Computed values

compound, system, theory, shortest bond from adsorbate Hf to surface Pd [Å], shortest bond from adsorbate Cl to surface Pd [Å], largest change in Hf-Cl bond length on adsorption [Å]
HfCl4 adsorbed on bare Pd(111), "coverage 0.95 per nm², intact", r²SCAN+rVV10, 2.77, 2.43, 0.170